Calculated properties

PdPtCu (I4mm), (105) surface
functional: DFT-r2SCAN
surface energy: 1.82 J/m2

orthorhombic Br3 Cd1 Rb1 (#62)
functional: r2SCAN+rVV10
mass density: 4.73 g cm⁻³
E_compound − E_competing phases: -24 meV per atom
cohesive energy per atom: 2.78 eV/atom
measured: density 4.68 g/cm³ (NH4CdCl3 type)